Computed values

* the gas-phase dissociative electron attachment e⁻ + PS2 → PS + S⁻: B2GP-PLYP-D3(BJ)//ωB97X-D3(BJ) (remark: not checked against measurements) thermochemical threshold energy at 0 K 1.15 eV
* a-InGaZnO (In:Ga:Zn = 1:1:2), O atom (neighbours Zn at 1.94 Å (which has 4 O), Zn at 2.02 Å (4 O), Zn at 2.05 Å (4 O), In at 2.14 Å (6 O)), defect-free, melt-quenched sample 4: LAK ΔSCF on r2SCAN geometries (remark: not checked against measurements; a learned potential made the glass) core-level O 1s binding-energy shift (relative to its element's mean in the defect-free film) -0.34 eV
* zinc blende InP, H substitutional on P (HP), off-centre H configuration, q = +2, n_def = 1 × 10^20 cm^-3, phonon–electron scattering omitted: HSE06 (partly with r2SCAN force constants) + T-matrix and Boltzmann transport (remark: the same calculation in r2SCAN missed its lab check on dopants that give free carriers) mean phonon-defect scattering rate from the mass change alone (0.5 THz) 0.0030 ns⁻¹, mean phonon-defect scattering rate from the mass change alone (1 THz) 0.055 ns⁻¹, mean phonon-defect scattering rate from the mass change alone (1.5 THz) 0.38 ns⁻¹, mean phonon-defect scattering rate from the mass change alone (2 THz) 2.1 ns⁻¹, mean phonon-defect scattering rate from the mass change alone (3 THz) 2.4 ns⁻¹
* Mg₂Ir₅ZnB₂ (P4/mbm), structure optimized with r2SCAN: PBEsol + Boltzmann transport with a constant mean free path (remark: the same calculation in r2SCAN missed its lab check; so anisotropic that a polycrystal's value can lie far from the mean) apparent carrier density from the size of the mean Hall coefficient at 295 K 4.33 ×10²² cm⁻³, Hall mobility at 295 K per nm of mean free path 1.17 cm²/(V s)
* gaseous thiophene, C atom (bonded to H, C and S; one of 2 alike), isolated molecule: r2SCAN ΔSCF on r2SCAN+rVV10 geometries core-level C 1s binding energy (from the vacuum level, calibrated to one measured line) 290.72 eV, core-level C 1s binding-energy shift (relative to C bonded to 4 H in gaseous CH4) -0.12 eV, initial-state part of the C 1s shift (relative to C bonded to 4 H in gaseous CH4) 1.34 eV, final-state (screening) part of the C 1s shift (relative to C bonded to 4 H in gaseous CH4) -1.46 eV
* Sc(cyclo[CCHCHCHCH])(Me-amd)Cp adsorbed on Al/Sc-terminated Al3Sc(111), Me-amd: N,N'-dimethylacetamidinate: optB88-vdW//rev-vdW-DF2 (remark: the same calculation in rev-vdW-DF2 missed its lab check) formation energy (against Sc(s), CH4(g), NH3(g) and H2(g)) 10.16 eV
* the gas-phase dissociative electron attachment e⁻ + AsFCl → AsCl⁻ + F: r2SCAN-D4//ωB97X-D3(BJ) (remark: not checked against measurements) thermochemical threshold energy at 0 K 3.16 eV
* CH₃CHC(O)CHCCHCHC adsorbed on the Ru(0001) surface: optB88-vdW//rev-vdW-DF2 (remark: the same calculation in rev-vdW-DF2 missed its lab check) formation energy (against CH4(g), H2O(g) and H2(g)) 6.37 eV
* InCl₃ adsorbed on the hydroxylated (0001) surface of wurtzite ZnO with 5.6 bridging OH per nm², molecular adsorbate, areal density 0.92 nm⁻²: ωB97M-V//r2SCAN+rVV10 (remark: not checked against measurements; the slab has an unscreened polarization field; counts from the monomer, though the vapour can be largely dimers; a bond of the surface opens) adsorption energy (negative if bound) -3.61 eV
* AlMe2(OiPr) adsorbed on Si0.5Ge0.5(100)-(2×1), with one Cl on each dimer atom, molecular adsorbate, areal density 0.82 nm⁻²: HSE06-D3//r2SCAN+rVV10 (remark: not checked against measurements; one random arrangement of the alloy; counts from the monomer, though the vapour can be largely dimers; at best metastable, as a reacted form is lower in r2SCAN+rVV10) adsorption energy (negative if bound) -0.55 eV
* CH₃N(CH₃)CCH* → N(CH₃)₂* + CHC* on Al/Ni-terminated NiAl(110): harmonic transition-state theory on rev-vdW-DF2 (remark: this method missed its lab check on barriers) log10 of the forward rate constant in s⁻¹ (200 °C) 5.8, log10 of the forward rate constant in s⁻¹ (300 °C) 7.1, log10 of the forward rate constant in s⁻¹ (400 °C) 8.0, log10 of the backward rate constant in s⁻¹ (300 °C, per site at unit coverages) 9.6, log10 of the reaction probability per collision from the gas (300 °C) 0.0
* bixbyite In₂O₃, Ti substitutional on In (TiIn), In position of site symmetry C2, defect charge +1, electron-phonon scattering not included: HSE06 (partly with r2SCAN force constants) + T-matrix and Boltzmann transport (remark: the same calculation in r2SCAN missed its lab check on dopants that give free carriers; the defect's scattering is probably a little low) lattice thermal conductivity at 300 K (1e17 defects/cm³) 12.8 W/(m K), lattice thermal conductivity at 300 K (1e18 defects/cm³) 12.7 W/(m K), lattice thermal conductivity at 300 K (1e19 defects/cm³) 12.7 W/(m K), lattice thermal conductivity at 300 K (1e20 defects/cm³) 12.0 W/(m K), lattice thermal conductivity at 300 K (1e21 defects/cm³) 9.15 W/(m K)
* sigma-3 asymmetric tilt grain boundary (77-5)/(-1 -1 11) with tilt axis [1-10] in fcc Rh: DFT (r2SCAN) (remark: this method missed its lab check) grain boundary energy 1.245 J/m², excess volume per area 0.21 Å
* a-InGaZnO (In:Ga:Zn = 5:1:3), O atom (bonded to 2 In and 1 Ga; 2.86 Å from the defect) at interstitial H (charge +1; as a hydroxyl; nearest metals Zn at 2.4 Å, In at 2.6 Å, Ga at 2.6 Å, In at 2.8 Å and In at 3.1 Å): LAK on r2SCAN geometries (remark: such values missed their lab check; a learned potential made the glass) quadrupole coupling C_Q of ¹⁷O 4.86 MHz
* O interstitial in low-density amorphous InGaZnO₄ (5.53 g/cm³), at a site where it rests at charge 0 as a peroxide ion, with O bonded to Ga at 1.86 Å, and O bonded to Zn at 2.12 Å, Zn at 2.14 Å, In at 2.22 Å: HSE06 (relaxed in HSE06) (remark: a learned potential made the glass; not checked against measurements, and a related check on crystals missed; one site in one model; the glass itself moved as HSE06 relaxed it) effective correlation energy U -1.19 eV
* Si(111), with one F on each top Si atom, etch step (*Si)3SiF + MeOH(g) → (*Si)3Si(OCH3) + HF(g) (MeOH replacing F), 1.15 nm² cell: r2SCAN+rVV10 Si-O distance at the transition state (a bond that the reaction forms) 1.81 Å, F-H distance at the transition state (a bond that the reaction forms) 1.41 Å, O-H distance at the transition state (a bond that the reaction breaks) 1.04 Å, Si-F distance at the transition state (a bond that the reaction breaks) 2.14 Å, lower bound on the transition state's imaginary frequency 237 cm-1